revPBE predicts that a two-dimensional structure of Ge₈Te₅Se₃ (remark: doubtful: it includes the strain energy of another functional's geometry) has a mixing energy relative to isostructural GeTe and GeSe sheets of 5.330 meV per atom.

PET-OMAD-S (machine-learned potential) gives a sheet of Ge2TeSe a mixing energy relative to isostructural GeTe and GeSe sheets of 4.594 meV per atom.